Calculated properties

La2Y2O [P4/mmm] / DFT (r2SCAN) (remark: doubtful: the cell and its end members may not have kept one structure) / La4O–Y4O mixing energy (Pm-3m endmembers as reference): -66.33 meV per atom